Calculated properties

Compound, Symmetry, System, Theory, Remark, Result, expt.
NbTaO5, "Pmm2, no. 25", -, MACE-MPA-0+D3(BJ) (machine-learned potential), -, atomic volume 14 A^3/atom, -
AlNaSi, "P4/nmm, no. 129", +1.5% [001] uniaxial strain, DFT (LDA), -, theoretical band-gap energy 0.0 eV, "unstrained AlNaSi (P4/nmm): band gap 0 eV (a metal, no gap)"
SnGeSb2Te5, "R3m, no. 160", -2.4% equibiaxial strain in (0001), rev-vdW-DF2, -, atomic volume 31 A^3/atom, -
Co8Ta3Nb, "P3m1, no. 156", -, MACE-MPA-0 (machine-learned potential), -, atomic volume 13 A^3/atom, -
InNaS2, "Pna21, no. 33", -, DFT (PBEsol), -, min. optical phonon freq. at Γ (imag. as negative) 47.80 cm-1; ⟨ε∞⟩ 4.545; long-wavelength refractive index n∞ averaged over polarisation directions 2.132, -
InAgNi2, "P-6m2, no. 187", -1.5% equibiaxial strain in (0001), DFT (PBEsol), -, cell length a 4.928 Å; c lattice constant 8.866 Å; ρ 9.084 g/cm^3; mean nearest-neighbor separation 2.539 Å; shortest In–neighbor distance in the first coordination shell 2.600 Å; maximum distance from In to its first-shell neighbors 3.184 Å, -
CSi3, R3m, -, DFT (r2SCAN), -, DOS within ~0.2 eV of EF 0.195 states/eV per atom; average band velocity magnitude at EF 7.747 10⁵ m/s, -
SnSi4C5, Cm, -, DFT (r2SCAN), -, heat of formation -0.1 eV/atom, -
KCo3F10, Pma2, -, PBE+U, -, total magnetic moment per atom 0.0 μB/atom, -
Sn3Sr4, "I-43d, no. 220", -, PET-OMat-S (machine-learned potential), without LO-TO splitting, highest optical phonon frequency at Γ 118 cm-1, -
NbW2S5Se, -, freestanding sheet, DFT (PBE), -, DOS within ~0.2 eV of EF 0.354 states/eV per atom, -
IrMnB2P2, "P1, no. 1", under 4 GPa pressure, DFT (PBEsol), "doubtful: the cells may differ in a second way, such as a distortion that only some of them made, so their differences needn't come from the stated change", DOS within ~0.2 eV of EF 0.155 states/eV per atom, -